Simulation summary

BaMnS3 [P63/mmc] by r2SCAN+rVV10 → computed least direct gap 0.17 eV
Ag2Fe3O2F7 [Ima2] by r2SCAN+U → net magnetic moment 0.00 μB/atom
orthorhombic V₃AlB₂ [No. 59] by r²SCAN → shear modulus 155 GPa, Young's modulus 369 GPa
SrMn3O4 [P21/m] by r2SCAN+U → formation energy -2.18 eV/atom